Simulation summary

a-Ca0.9La0.1O1.05 gate dielectric on gallium nitride; r2SCAN with hybrid band edges (remark: a learned potential made the glass); valence band step from Ca0.9La0.1O1.05 to GaN: 0.362 eV
vanadium aluminum carbide (0001)/dicobalt boride (101); r2SCAN+rVV10; ideal work of separation: 5.80 J/m²; shortest nearest-neighbour distance across the interface: 2.22 Å; Φ(V2AlC) − Φ(Co2B): 0.49 eV
chromium (110)/strontium molybdate (001); r2SCAN+rVV10 (remark: this method failed a lab check: a work of adhesion's change between two substrates); ideal work of separation: 1.50 J/m²; effective work of adhesion min(W_sep, 2γ_metal): 1.50 J/m²; θc: 121 °
P-6m2 NbN(10-11) on Pnma Sr2Sn(001); r2SCAN+rVV10 (remark: this method failed a lab check: work of separation); ideal work of separation: 1.57 J/m²
cesium hydride (110) grown on t-ZrO2 (100); r2SCAN+rVV10 with HSE06 band edges; valence band step from ZrO2 to CsH: 0.68 eV; conduction band step from ZrO2 to CsH: -1.79 eV
diyttrium carbide (10-14)/strontium yttrium oxide (001); r2SCAN+rVV10; shortest nearest-neighbour distance across the interface: 2.17 Å; dipole-induced potential shift at the interface: 1.11 eV
a-Zn0.8Si0.2O0.87N0.22 gate dielectric on gallium nitride; dielectric-dependent PBE0 (remark: a learned potential made the glass); calculated forbidden gap width of the dielectric: 3.537 eV
InxGa1−xSb (x = 0.1875)/AlAs1−xSbx (x = 0.625) heterojunction, coherently strained to (001)-oriented GaSb; HSE06 + SOC; conduction band step from In0.1875Ga0.8125Sb to AlAs0.375Sb0.625: 0.278 eV; valence band step from AlAs0.375Sb0.625 to In0.1875Ga0.8125Sb: 0.623 eV; calculated band gap Eg of In0.1875Ga0.8125Sb: 0.425 eV; calculated band gap Eg of AlAs0.375Sb0.625: 1.326 eV